Relaxed structures from a DFT study of O on As's site at the As core of the 90° Shockley partial in AlAs (F-43m)

They can include metastable forms and reference structures, such as a clean host or a free molecule. Learned potentials proposed many of the starting structures, and made any amorphous part.

The defect in the dipole's cell (Al288As287O, charge +1), relaxed in r2SCAN:
576
Lattice="19.6482 -19.728 0.0167 22.0094 19.728 -0.0284 0 0 16.0645" pbc="T T T"
Al 22.734 -16.024 0.013
As 22.633 -13.561 0.008
Al 18.011 -12.732 0.009
As 10.991 -10.272 0.021
As 17.984 -10.268 0.007
As 24.9 -10.251 0.005
Al 27.209 -9.459 0.006
Al 20.309 -9.449 0.005
As 20.352 -6.984 0.004
As 27.239 -7.004 0.009
Al 22.671 -6.159 0.002
Al 8.613 -6.124 0.018
As 29.625 -3.774 -0.003
As 8.517 -3.667 0.019
Al 3.809 -2.863 0.009
Al 18.218 -2.868 -0.002
Al 1.097 0.416 0.012
Al 7.928 0.404 0.039
As 35.473 2.826 0.003
As 21.194 2.878 -0.006
Al 23.52 3.717 -0.01
Al 16.685 3.758 0
As 30.656 6.09 0.028
As 16.753 6.201 0.011
As 23.636 6.173 -0.002
Al 19.049 7.002 0.004
Al 25.966 6.986 0.001
Al 32.99 6.966 0.001
As 12.15 9.439 -0.007
As 26.002 9.449 0.001
As 19.067 9.454 0.013
Al 14.461 10.202 0.041
Al 21.367 10.283 -0.001
Al 28.33 10.277 0.011
As 21.322 12.743 -0.004
As 28.301 12.743 -0.005
Al 16.728 13.479 0.009
Al 23.63 13.568 -0.01
As 23.504 16.027 -0.025
Al 29.556 -6.238 0.072
As 3.433 -0.416 0.069
Al 30.636 3.602 0.075
As 14.447 12.647 0.107
Al 31.936 -3.058 0.256
Al 13.974 0.621 0.251
As 32.471 -0.643 0.735
Al 11.649 0.609 1.361
As 34.772 -0.624 1.748
As 12.263 -3.573 1.859
As 28.856 -0.484 1.916
Al 24.37 0.423 1.919
As 10.967 2.938 1.922
As 16.975 -16.845 2.01
Al 19.291 -16.016 2.017
As 19.174 -13.558 2.015
As 26.064 -13.527 1.994
Al 14.483 -12.758 2.018
Al 21.486 -12.739 2.014
As 14.48 -10.277 2.013
As 21.452 -10.278 2.012
As 28.337 -10.281 2.006
Al 23.758 -9.453 2.014
Al 30.653 -9.54 2.028
Al 9.832 -9.4 2.033
Al 16.818 -9.445 2.016
As 16.864 -6.975 2.02
As 23.793 -6.994 2.01
As 9.845 -6.907 2.023
Al 19.202 -6.158 2.011
Al 26.101 -6.196 2.007
Al 12.197 -6.058 1.954
As 5.025 -3.67 2.028
As 19.359 -3.696 2.005
As 26.207 -3.732 1.984
Al 35.156 -3.052 2.027
Al 21.704 -2.862 1.975
Al 28.5 -2.935 1.978
Al 14.707 -2.811 1.986
As 22.027 -0.411 1.977
Al 17.544 0.412 2.032
Al 39.316 0.431 1.965
As 4.224 2.868 2
As 17.766 2.872 2.009
As 24.698 2.87 1.98
Al 34.204 3.587 2.014
Al 20.066 3.707 2.008
Al 27.066 3.662 1.975
Al 6.488 3.752 1.964
Al 13.231 3.802 1.973
As 27.148 6.133 1.996
As 34.153 6.082 2.001
As 13.29 6.241 2.01
As 20.177 6.166 2.013
Al 8.712 7.005 1.962
Al 15.602 6.982 2.022
Al 22.485 7.001 2.008
Al 29.492 6.952 2.039
As 15.613 9.426 2.046
As 29.52 9.439 2.017
As 22.521 9.463 2.011
Al 17.908 10.25 2.023
Al 24.839 10.29 2.007
As 17.869 12.706 2.029
As 24.809 12.754 2.002
Al 20.158 13.547 2.008
Al 27.132 13.593 2.006
As 20.022 16.006 1.985
Al 22.315 16.847 1.982
As 21.982 19.302 1.983
As 30.654 -7.107 2.058
Al 32.943 -6.326 2.149
Al 7.354 -2.791 2.061
As 15.269 -0.413 2.067
Al 4.64 0.421 2.055
As 31.769 2.773 2.14
As 7.021 -0.342 2.18
As 32.906 -3.89 2.292
Al 31.085 0.407 2.455
As 11.793 -0.383 3.678
Al 11.204 -2.757 3.929
As 38.111 -0.427 3.915
Al 27.701 0.423 3.864
Al 35.74 0.418 3.882
As 20.44 -16.853 4.023
Al 22.743 -16.027 4.028
As 15.679 -13.566 4.022
As 22.628 -13.57 4.023
Al 18.008 -12.739 4.022
Al 24.927 -12.748 4.017
As 10.997 -10.274 4.034
As 17.982 -10.277 4.021
As 24.884 -10.294 4.019
Al 20.304 -9.457 4.019
Al 27.186 -9.504 4.015
Al 13.323 -9.397 4.014
As 27.186 -7.06 4.019
As 20.347 -6.995 4.016
As 13.345 -6.907 3.994
Al 29.497 -6.35 4.05
Al 22.659 -6.165 4.012
Al 15.706 -6.119 4.026
Al 8.687 -6.006 4.034
As 29.505 -3.929 3.961
As 15.818 -3.652 4.033
As 22.792 -3.705 3.998
As 8.714 -3.49 4.039
Al 3.784 -2.875 4.027
Al 18.204 -2.852 4.013
Al 25.1 -2.876 3.979
As 3.438 -0.422 4.018
As 25.406 -0.424 3.96
Al 1.118 0.42 3.998
Al 14.087 0.402 4.041
Al 20.921 0.421 4.018
As 28.217 2.838 4.015
As 14.317 2.878 3.972
As 21.213 2.874 4.008
As 35.453 2.858 4.005
As 7.562 3.015 3.999
Al 16.618 3.688 4.01
Al 23.539 3.709 3.993
Al 37.798 3.702 3.985
Al 9.863 3.783 3.953
As 16.718 6.147 4.029
As 9.856 6.23 3.966
As 23.652 6.172 4.007
Al 12.153 7.014 4.02
Al 19.021 6.973 4.02
Al 25.982 6.996 4.002
Al 32.997 6.964 4.016
As 19.05 9.432 4.028
As 12.149 9.452 4.04
As 26.027 9.468 4.008
Al 21.353 10.269 4.019
Al 28.358 10.316 4.018
As 21.312 12.73 4.017
As 28.363 12.804 4.007
Al 16.724 13.494 4.046
Al 23.62 13.557 4.009
As 23.482 16.015 3.998
Al 18.877 16.848 3.992
As 36.28 -3.777 4.063
As 18.584 -0.409 4.077
Al 30.626 3.629 4.133
As 30.653 6.108 4.075
Al 14.465 10.196 4.062
As 14.453 12.633 4.115
Al 31.707 -3.048 4.274
Al 8.043 0.614 4.274
As 31.193 -0.627 4.784
Al 10.365 0.607 5.386
As 28.877 -0.614 5.747
Al 28.449 -3.029 5.92
As 34.806 -0.486 5.921
Al 39.297 0.419 5.936
As 10.977 2.944 5.942
As 16.956 -16.854 6.024
Al 19.28 -16.026 6.03
As 19.166 -13.566 6.033
As 26.062 -13.524 6.04
Al 14.519 -12.718 6.031
Al 21.481 -12.747 6.032
As 21.444 -10.286 6.031
As 28.338 -10.276 6.025
As 14.497 -10.249 6.02
Al 23.749 -9.464 6.023
Al 9.834 -9.4 6.042
Al 16.833 -9.437 6.028
As 16.877 -6.974 6.023
As 23.772 -7.007 6.025
As 9.845 -6.909 6.039
Al 19.212 -6.16 6.026
Al 26.076 -6.221 6.017
Al 12.195 -6.057 6.022
As 26.154 -3.765 6.002
As 5.004 -3.702 6.025
As 19.352 -3.702 6.019
As 12.256 -3.57 6.022
Al 21.684 -2.862 6.01
Al 7.32 -2.808 6.031
As 22.042 -0.417 6.021
Al 24.352 0.444 5.982
As 4.216 2.875 6.026
As 17.745 2.865 6.02
As 24.682 2.888 6.012
Al 13.26 3.742 5.992
Al 20.059 3.694 6.012
Al 27.029 3.713 5.997
Al 34.282 3.701 6.047
Al 6.489 3.753 6.033
As 13.279 6.202 6.027
As 20.174 6.156 6.023
As 27.136 6.17 6.022
As 34.201 6.163 6.024
Al 8.714 7.004 5.985
Al 15.589 6.971 6.041
Al 22.485 6.989 6.015
As 22.52 9.45 6.021
As 29.516 9.461 6.035
Al 17.903 10.238 6.04
Al 24.839 10.273 6.018
As 17.87 12.692 6.047
As 24.802 12.736 6.013
Al 20.154 13.553 6.024
Al 27.122 13.57 6.011
As 20.012 16.016 6.017
Al 22.31 16.854 6.008
As 21.997 19.314 5.974
Al 30.645 -9.502 6.065
As 30.637 -7.059 6.087
Al 32.943 -6.31 6.128
Al 35.119 -2.951 6.052
Al 14.672 -2.79 6.06
As 6.747 -0.408 6.106
Al 4.473 0.412 6.064
Al 17.377 0.419 6.07
Al 29.481 6.983 6.061
As 15.603 9.419 6.072
As 32.9 -3.868 6.21
As 14.993 -0.342 6.186
As 31.946 2.837 6.161
Al 32.6 0.465 6.461
As 10.221 -0.402 7.684
Al 10.84 -2.782 7.937
As 25.562 -0.412 7.941
Al 35.96 0.394 7.884
Al 27.93 0.456 7.854
As 20.433 -16.854 8.041
Al 22.734 -16.023 8.045
As 15.683 -13.556 8.043
As 22.634 -13.56 8.041
Al 18.012 -12.731 8.044
Al 24.923 -12.701 8.034
As 17.985 -10.267 8.042
As 24.896 -10.248 8.035
Al 27.206 -9.462 8.028
Al 13.33 -9.424 8.033
Al 20.31 -9.449 8.042
As 13.372 -6.951 8.009
As 20.353 -6.984 8.042
As 27.223 -7.002 8.03
Al 22.673 -6.164 8.039
Al 15.723 -6.144 8.032
As 29.622 -3.754 7.968
As 15.859 -3.687 8.027
As 22.798 -3.696 8.032
Al 3.811 -2.863 8.043
Al 18.219 -2.867 8.031
Al 25.105 -2.853 7.991
As 18.583 -0.425 8.024
As 38.256 -0.438 7.975
Al 1.097 0.417 8.046
Al 20.896 0.427 8.006
As 35.474 2.828 8.039
As 7.629 2.886 8.014
As 21.197 2.877 8.024
As 28.245 2.878 7.991
As 14.403 3.021 8.019
Al 23.522 3.718 8.018
Al 37.803 3.71 8.017
Al 9.883 3.777 7.957
Al 16.687 3.757 8.032
As 9.852 6.226 7.993
As 16.756 6.199 8.045
As 23.638 6.173 8.029
Al 12.147 7.023 8.037
Al 19.051 7.001 8.034
Al 25.967 6.986 8.035
Al 32.994 6.976 8.035
As 26.004 9.449 8.033
As 19.069 9.453 8.044
Al 21.369 10.282 8.031
Al 28.331 10.278 8.044
As 21.323 12.742 8.029
As 28.302 12.743 8.028
Al 16.711 13.488 8.049
Al 23.632 13.566 8.023
As 23.506 16.026 8.011
Al 18.842 16.824 8.032
As 10.993 -10.265 8.055
Al 29.524 -6.231 8.088
Al 8.614 -6.123 8.05
As 36.212 -3.792 8.079
As 8.519 -3.667 8.051
As 3.433 -0.415 8.106
Al 7.929 0.407 8.073
Al 30.646 3.63 8.125
As 30.657 6.111 8.07
As 12.127 9.483 8.079
Al 14.449 10.218 8.079
As 14.42 12.666 8.13
Al 31.927 -3.006 8.268
Al 13.975 0.62 8.284
As 32.481 -0.61 8.745
Al 11.65 0.61 9.394
Al 28.281 -2.711 9.609
As 34.764 -0.619 9.783
As 12.263 -3.574 9.892
As 16.98 -16.842 10.044
As 19.18 -13.553 10.05
As 26.072 -13.508 10.027
Al 21.494 -12.732 10.049
As 14.48 -10.277 10.047
As 21.464 -10.27 10.048
As 28.339 -10.244 10.041
Al 19.2 -6.158 10.048
Al 26.128 -6.212 10.05
Al 12.196 -6.058 9.986
As 26.183 -3.735 10.047
Al 21.678 -2.854 10.04
Al 14.706 -2.813 10.018
As 22.019 -0.406 10.013
As 28.849 -0.401 9.955
Al 24.358 0.437 9.954
Al 39.316 0.433 10
As 4.231 2.877 10.032
As 10.968 2.939 9.955
As 17.768 2.87 10.04
As 24.692 2.879 10.018
Al 20.068 3.707 10.038
Al 27.057 3.675 10.033
Al 6.493 3.766 9.998
Al 13.232 3.803 10.005
As 27.145 6.142 10.041
As 34.151 6.081 10.034
As 13.293 6.243 10.044
As 20.18 6.165 10.043
Al 8.718 7.031 10
Al 22.487 7 10.039
As 22.524 9.461 10.041
Al 24.842 10.289 10.041
As 24.812 12.753 10.035
Al 20.157 13.545 10.039
Al 27.134 13.594 10.038
As 20.026 16.004 10.023
Al 22.317 16.85 10.017
As 21.983 19.306 10.019
Al 19.296 -16.011 10.05
Al 14.483 -12.759 10.052
Al 9.832 -9.399 10.068
Al 16.818 -9.445 10.05
Al 23.772 -9.444 10.052
Al 30.621 -9.421 10.105
As 16.863 -6.975 10.054
As 23.811 -6.982 10.052
As 9.845 -6.907 10.056
As 5.029 -3.67 10.059
As 19.343 -3.695 10.051
Al 35.048 -3.051 10.112
Al 7.357 -2.789 10.093
As 15.271 -0.417 10.096
Al 4.643 0.428 10.088
Al 17.545 0.41 10.063
Al 34.206 3.587 10.051
Al 15.604 6.987 10.052
Al 29.49 6.959 10.081
As 15.613 9.432 10.075
As 29.519 9.443 10.054
Al 17.91 10.249 10.052
As 17.866 12.703 10.057
As 30.58 -6.932 10.176
Al 32.919 -6.302 10.168
As 7.022 -0.34 10.213
As 31.769 2.762 10.187
As 32.734 -3.873 10.374
Al 31.127 0.38 10.505
As 11.794 -0.385 11.709
As 38.105 -0.425 11.948
Al 27.674 0.401 11.94
Al 35.734 0.42 11.919
Al 13.319 -9.401 12.048
As 13.342 -6.911 12.027
As 22.809 -3.702 12.043
Al 11.204 -2.758 11.961
As 3.441 -0.418 12.049
As 25.38 -0.415 11.999
Al 1.124 0.429 12.03
As 14.322 2.871 11.998
As 21.208 2.878 12.042
As 35.457 2.858 12.038
As 7.565 3.02 12.031
Al 16.62 3.687 12.039
Al 23.532 3.714 12.032
Al 37.802 3.704 12.018
Al 9.866 3.79 11.984
As 9.858 6.24 11.996
As 23.65 6.175 12.042
Al 12.151 7.03 12.043
Al 19.024 6.971 12.049
Al 25.979 6.999 12.045
As 26.026 9.47 12.045
Al 21.356 10.268 12.049
As 21.315 12.728 12.045
As 28.363 12.805 12.041
Al 23.622 13.558 12.039
As 23.491 16.016 12.026
Al 18.863 16.849 12.014
As 20.453 -16.841 12.055
Al 22.757 -16.008 12.059
As 15.68 -13.565 12.055
As 22.652 -13.544 12.055
Al 18.01 -12.737 12.055
Al 24.953 -12.705 12.05
As 10.994 -10.28 12.068
As 17.985 -10.275 12.053
As 24.938 -10.233 12.054
Al 20.309 -9.454 12.053
Al 27.249 -9.407 12.054
As 20.353 -6.991 12.05
As 27.304 -6.917 12.072
Al 22.667 -6.163 12.053
Al 15.702 -6.12 12.06
Al 8.687 -6.006 12.068
As 36.261 -3.786 12.082
As 15.809 -3.653 12.069
As 8.715 -3.49 12.072
Al 3.79 -2.871 12.057
Al 18.191 -2.85 12.055
Al 25.114 -2.86 12.062
As 18.579 -0.408 12.111
Al 14.089 0.396 12.071
Al 20.914 0.427 12.056
As 28.214 2.814 12.063
As 16.722 6.146 12.056
As 30.649 6.095 12.111
Al 32.992 6.956 12.051
As 19.055 9.428 12.055
As 12.147 9.476 12.059
Al 14.467 10.21 12.088
Al 28.357 10.318 12.054
As 14.44 12.647 12.134
Al 16.718 13.485 12.072
Al 29.568 -5.956 12.222
Al 30.622 3.613 12.177
Al 8.044 0.618 12.305
Al 31.417 -3.269 12.402
O 29.749 -4.088 12.565
As 31.146 -0.775 12.792
Al 10.366 0.607 13.416
As 28.85 -0.782 13.736
Al 28.68 -3.261 13.865
As 26.298 -3.79 13.985
As 34.799 -0.494 13.951
Al 24.34 0.448 14.035
Al 39.297 0.421 13.967
As 10.978 2.943 13.97
As 24.676 2.889 14.047
Al 13.264 3.734 14.014
Al 20.056 3.696 14.047
Al 27.03 3.696 14.045
As 13.286 6.191 14.036
Al 8.717 7.016 14.014
As 24.801 12.738 14.046
Al 20.158 13.552 14.049
Al 27.122 13.571 14.043
As 20.023 16.015 14.026
Al 22.317 16.857 14.029
As 21.998 19.317 14.002
As 16.961 -16.852 14.055
Al 19.284 -16.023 14.061
As 19.17 -13.563 14.064
As 26.066 -13.514 14.072
Al 14.51 -12.73 14.063
Al 21.486 -12.743 14.063
As 14.492 -10.258 14.051
As 21.453 -10.282 14.061
As 28.342 -10.259 14.059
Al 23.76 -9.461 14.057
Al 30.643 -9.484 14.076
Al 9.832 -9.404 14.075
Al 16.828 -9.44 14.06
As 16.874 -6.977 14.054
As 23.781 -7.007 14.059
As 30.652 -7.033 14.116
As 9.844 -6.912 14.072
Al 19.209 -6.16 14.057
Al 26.083 -6.227 14.063
Al 12.192 -6.06 14.055
As 5.005 -3.701 14.057
As 19.353 -3.701 14.051
As 12.252 -3.571 14.056
Al 35.097 -2.953 14.055
Al 21.688 -2.864 14.051
Al 7.321 -2.807 14.063
Al 14.666 -2.79 14.095
As 6.748 -0.408 14.135
As 22.033 -0.416 14.055
Al 4.475 0.416 14.094
Al 17.375 0.42 14.104
As 4.219 2.88 14.057
As 17.743 2.867 14.053
Al 34.264 3.672 14.077
Al 6.491 3.761 14.063
As 34.19 6.14 14.056
As 20.172 6.157 14.057
As 27.136 6.158 14.057
Al 15.592 6.97 14.065
Al 22.483 6.99 14.05
Al 29.478 6.977 14.095
As 15.609 9.418 14.092
As 22.519 9.451 14.055
As 29.514 9.456 14.068
Al 17.91 10.234 14.066
Al 24.837 10.276 14.052
As 17.876 12.685 14.068
Al 32.967 -6.321 14.184
As 32.878 -3.885 14.231
As 14.991 -0.343 14.219
As 31.933 2.763 14.179
Al 32.564 0.367 14.485
As 10.221 -0.402 15.715
Al 27.936 0.356 15.902
Al 35.952 0.393 15.916
As 13.371 -6.954 16.041
As 36.251 -3.801 16.05
As 22.857 -3.697 16.032
Al 25.199 -2.88 16.003
Al 10.838 -2.782 15.97
As 25.557 -0.431 15.966
As 38.254 -0.437 16.003
Al 20.894 0.428 16.043
As 28.25 2.807 16.005
As 7.627 2.882 16.044
As 14.4 3.023 16.049
Al 37.8 3.709 16.046
Al 9.882 3.771 15.984
As 9.852 6.219 16.017
Al 12.156 6.992 16.045
Al 18.865 16.826 16.037
As 20.433 -16.854 16.073
As 15.682 -13.558 16.073
Al 24.923 -12.702 16.068
Al 13.327 -9.428 16.064
Al 15.721 -6.145 16.064
As 15.858 -3.687 16.06
As 18.581 -0.425 16.057
